First-principles data

According to DFT-r2SCAN, monoclinic La2O5Pt (P21/c) has a volumetric mass density of 8.49 g cm⁻³, a formation energy ΔEcp relative to the most competing phases of 14 meV per atom and an E_coh per atom of 6.07 eV atom⁻¹.

At the r2SCAN+rVV10 level, YRhOsS5 (C2/m) shows a volumetric mass density of 6.48 g cm⁻³, a formation energy ΔEcp relative to the most competing phases of 162 meV per atom and an E_coh per atom of 5.27 eV atom⁻¹.

Measurements on GaSb (F-43m) find a cohesive energy of 139 kcal/mol (four-coordinate structure). Measurements on GaSb (sphalerite, F-43m) find a density of 5.619 g/cm³. According to r2SCAN+rVV10, rhombohedral GaSb (gallium(III) antimonide) (R-3m) has a volumetric mass density of 5.58 g cm⁻³, an E_coh per atom of 2.77 eV atom⁻¹ and a N(EF) of 0.392 per eV per atom.

According to DFT-r2SCAN, triclinic Cl7TlYbZn (P-1) has a volumetric mass density of 4.23 g cm⁻³, a formation energy ΔEcp relative to the most competing phases of 35 meV per atom, an E_coh per atom of 3.08 eV atom⁻¹ and a N(EF) of 0.42 per eV per atom.

According to DFT-r2SCAN, monoclinic IrLaO5Y (C2/m) (NM calculation) has a volumetric mass density of 7.53 g cm⁻³, an E_coh per atom of 6.31 eV atom⁻¹ and a N(EF) of 0.693 per eV per atom.

According to DFT-r2SCAN, orthorhombic AuF6HfIn (Fmmm) has a volumetric mass density of 7.24 g cm⁻³, a formation energy ΔEcp relative to the most competing phases of 149 meV per atom, an E_coh per atom of 4.91 eV atom⁻¹ and a N(EF) of 0.04 per eV per atom.

At the DFT-r2SCAN level, tetragonal GaHf3N5 (I-4m2) shows a volumetric mass density of 10.01 g cm⁻³, a formation energy ΔEcp relative to the most competing phases of 204 meV per atom, an E_coh per atom of 6.50 eV atom⁻¹ and a N(EF) of 0.14 per eV per atom.

At the DFT-r2SCAN level, Ba3SrCu2Se4 (P1) shows a volumetric mass density of 5.15 g cm⁻³, a formation energy ΔEcp relative to the most competing phases of 68 meV per atom, an E_coh per atom of 4.42 eV atom⁻¹ and a N(EF) of 0.06 per eV per atom.

Experiment gives MgSe (phase not stated) a cohesive energy of 662 kJ/mol (heats of formation). Experiment gives MgSe (rock salt, Fm-3m) a density of 4.2 g/cm³. According to r2SCAN+rVV10, wurtzite magnesium selenide (P63mc) has a volumetric mass density of 3.29 g cm⁻³, a formation energy ΔEcp relative to the most competing phases of 19 meV per atom and an E_coh per atom of 3.71 eV atom⁻¹.

At the r2SCAN+U+rVV10 level, trigonal Mn2O7W (P3c1) shows a volumetric mass density of 6.73 g cm⁻³ and a formation energy ΔEcp relative to the most competing phases of 58 meV per atom.

According to DFT-r2SCAN, Hf2VN4 (P63/mmc) has a volumetric mass density of 9.48 g cm⁻³, a formation energy ΔEcp relative to the most competing phases of 69 meV per atom, an E_coh per atom of 6.79 eV atom⁻¹ and a N(EF) of 0.48 per eV per atom.

At the DFT-PBEsol level, cubic BHoIr3 (Pm-3m) shows a volumetric mass density of 17.28 g cm⁻³, a formation energy ΔEcp relative to the most competing phases of 42 meV per atom and a N(EF) of 0.47 per eV per atom.

According to r2SCAN+rVV10, monoclinic CrNbO7Y (P21/c) has a volumetric mass density of 3.90 g cm⁻³, a formation energy ΔEcp relative to the most competing phases of 32 meV per atom and an E_coh per atom of 6.26 eV atom⁻¹.

At the r2SCAN+rVV10 level, MgZrSnO4 (P21/c) shows a volumetric mass density of 5.26 g cm⁻³.

According to DFT-r2SCAN, orthorhombic Ge3La2V2 (Immm) has a volumetric mass density of 6.37 g cm⁻³, a formation energy ΔEcp relative to the most competing phases of 89 meV per atom, an E_coh per atom of 4.75 eV atom⁻¹ and a N(EF) of 0.76 per eV per atom.

According to r2SCAN+rVV10, tetragonal Co2FeRuS5 (I-4) has a volumetric mass density of 5.10 g cm⁻³, a formation energy ΔEcp relative to the most competing phases of 109 meV per atom, an E_coh per atom of 4.59 eV atom⁻¹ and a N(EF) of 0.26 per eV per atom.

According to r2SCAN+rVV10, tetragonal GaInPb2Te5 (I4/mmm) has a volumetric mass density of 6.26 g cm⁻³, a formation energy ΔEcp relative to the most competing phases of 163 meV per atom, an E_coh per atom of 2.99 eV atom⁻¹ and a N(EF) of 0.06 per eV per atom.

According to r2SCAN+rVV10, triclinic Hf2MoO7 (P-1) has a volumetric mass density of 7.96 g cm⁻³, a formation energy ΔEcp relative to the most competing phases of 117 meV per atom and an E_coh per atom of 6.97 eV atom⁻¹.

According to r2SCAN+rVV10, Sn3O5Te (P2/m) has a volumetric mass density of 6.64 g cm⁻³, a formation energy ΔEcp relative to the most competing phases of 41 meV per atom, an E_coh per atom of 4.64 eV atom⁻¹ and a N(EF) of 0.06 per eV per atom.

Experiment gives ZrF4 (C2/c) a density of 4.66 g/cm³ (X-ray) and a cohesive energy of 5.85 eV per atom (heats of formation). At the r2SCAN+rVV10 level, ZrF4 (Cmcm) shows a volumetric mass density of 4.17 g cm⁻³, a formation energy ΔEcp relative to the most competing phases of 119 meV per atom and an E_coh per atom of 5.87 eV atom⁻¹.

At the r2SCAN+rVV10 level, monoclinic Ag2O6SnTi (P2/m) shows a volumetric mass density of 6.43 g cm⁻³, a formation energy ΔEcp relative to the most competing phases of 31 meV per atom, an E_coh per atom of 4.83 eV atom⁻¹ and a N(EF) of 0.21 per eV per atom.

At the r2SCAN+U level, monoclinic IrO12Sc2Ti3 (P2) shows a volumetric mass density of 5.20 g cm⁻³ and a formation energy ΔEcp relative to the most competing phases of 49 meV per atom.

According to r2SCAN+rVV10, monoclinic Bi2NaO6V (Cc) has a volumetric mass density of 6.54 g cm⁻³, a formation energy ΔEcp relative to the most competing phases of 27 meV per atom and an E_coh per atom of 4.76 eV atom⁻¹.

Experiment gives In2O (phase not stated) a density of 6.99 g/cm³. At the DFT-r2SCAN level, tetragonal In2O (indium(I) oxide) (P4/nmm) shows a volumetric mass density of 6.45 g cm⁻³, an E_coh per atom of 3.56 eV atom⁻¹ and a N(EF) of 0.15 per eV per atom.